Calculated properties

HSE06 hybrid DFT gives Ti5Pd [P2/m] a theoretical band gap of 0.0 eV.
HSEsol predicts that B2CoFeLa [I-4m2, tetragonal] has a theoretical band gap of 0.0 eV.
HSE03 predicts that SSe3Te2Zr3 [Cm, monoclinic] has a theoretical band gap of 0.2 eV.
HSE06 hybrid DFT predicts that the (10-10) surface of La3AgAl3Ge2 [P-62m] (6.3 Å film) has a theoretical band gap of 0.0 eV.
DFT-LDA predicts that a (110)-oriented Hf2InZn surface [P4/mmm, tetragonal] (10.7 Å thin film) has a theoretical band gap of 0.0 eV.
r²SCAN+D3(BJ) gives Ag3Br6Cl2I [C2/m, monoclinic] a theoretical band gap of 0.6 eV.
HSE06 hybrid DFT predicts that the (11-20) surface of SrCuSb [P63/mmc] (6.7 Å film) has a theoretical band gap of 1.0 eV.
HSE12s gives a (110)-oriented AgHfZr2 surface [P4/mmm, tetragonal] (8.9 Å thin film) a theoretical band gap of 0.0 eV.
DFT (PBEsol) gives InGaAl4Sb6 [Cm] a theoretical band gap of 0.5 eV.
HSE03 predicts that a (010) film of Ta2NbP (about 14 Å thick (on the ordered crystal's own axes), with Zr for the outermost Nb) has a theoretical band gap of 0.0 eV.
HSE12s predicts that the (10-10) surface of FeCo5 [P-3m1] (10.2 Å film) has a theoretical band gap of 0.0 eV.
HSE06 hybrid DFT predicts that a sheet of Ge2SnF8 [C2/m] (2 layers) has a theoretical band gap of 4.8 eV.